DFT results

W in Pm-3n, Si migration by the interstitial mechanism by DFT (r2SCAN) (remark: this method missed its lab check) => energy of the highest saddle above the substitutional guest 5.38 eV